Simulation summary

a-SiO2 terminated by OH at an areal density of 4.1 nm⁻², band of the O-H stretch of hydrogen-bonded OH bonded to Mo and Si (one mode per cell) at the reacting site before the step O-H* + O-MoCl4* → (O)2MoCl3* + HCl (earlier: MoCl5 binds at O-H and loses Cl as HCl), 1.5 nm² supercell by r²SCAN+rVV10 (remark: not checked against measurements; one small patch, and a learned potential made the glass) → IR intensity per cell with the field normal to the surface 1.6 km/mol
H/Ge(110) (H-capped everywhere but the reacting site), band of the bend of GeH bonded to three Ge (the lower in wavenumber of 2 such; one mode per cell) at the reacting site after the step GeH3* → GeH* + H2(g) (at two bonded surface atoms (Ge-GeH3 and Ge-H)), 1.4 nm² supercell by r²SCAN+rVV10 (remark: not checked against measurements; this method's intensities are noisy on Si and Ge, and weak ones by twofold or more; the product may have lower forms) → IR intensity per cell with the field normal to the surface 2.2 km/mol
(0001)-oriented β-Si3N4 with 6.0 NH2 and 6.0 NH surface species per nm², band of the C-H stretch of CH3 bonded to N (the highest in wavenumber of 3 such; one mode per cell) at the reacting site after the step N-H* + SiMe2(NMe2)2 → N-SiMe(NMe2)2* + CH4, 1.5 nm² supercell by rev-vdW-DF2 (remark: not checked against measurements; the product may have lower forms) → IR intensity per cell with the field normal to the surface 4.2 km/mol
OH-covered monoclinic HfO2(-111) (2.3 terminal OH nm⁻², 2.3 bridging OH nm⁻², 2.3 H2O nm⁻²), band of the Hf-O stretch of OH bonded to Hf (3 modes per cell), 1.3 nm² supercell by DFT-PBEsol (remark: not checked against measurements; less sure, as it couples to atoms that were held) → IR intensity per cell with the field normal to the surface 34 km/mol
(10-10) surface of AlN with one NH2 group bonded to each outermost aluminum and one hydrogen atom to each outermost nitrogen, band of the scissor of NH2 bonded to Al (2 modes per cell) at the reacting site before the step N-H* + SiMe3(NMe2) → N-SiMe3* + HNMe2, 0.9 nm² supercell by rev-vdW-DF2 (remark: not checked against measurements) → IR intensity per cell with the field normal to the surface 31 km/mol
bare silicon (001) surface with a 2×1 reconstruction, band of the antisymmetric Si-Cl stretch of Cl bonded to Si (2 modes per cell) at the reacting site after the step SiHCl3(g) → SiCl3* + H* (at the two atoms of one dimer (bare Si and bare Si)), 2.4 nm² supercell by DFT-PBEsol (remark: not checked against measurements; the product may have lower forms; rough, from few k-points) → I_IR per cell (in-plane, x + y) 280 km/mol
hydroxylated α-Al2O3(0001) surface with 15.3 bridging OH groups per nm², band of the bend of OH bonded to two Al and Hf (the higher in wavenumber of 2 such; 2 modes per cell) at the reacting site before the step O-HfCl3* + H2O → O-HfCl2(OH)* + HCl (earlier: HfCl4 binds at O-H and loses Cl as HCl), 1.4 nm² supercell by DFT-PBEsol (remark: not checked against measurements) → IR intensity per cell with the field normal to the surface 72 km/mol